Calculated properties

Zr2VCN2 [P3m1] by PBEsol => calculated VBM–CBM gap 0.00 eV
tetragonal lithium cadmium phosphide (LiCd$_{2}$P$_{2}$) [I4/mmm, No. 139], on the lattice of LiCu2P2 by rev-vdW-DF2 => density of electronic states g(E) within roughly 0.2 eV on either side of the Fermi level 0.369 states/eV per atom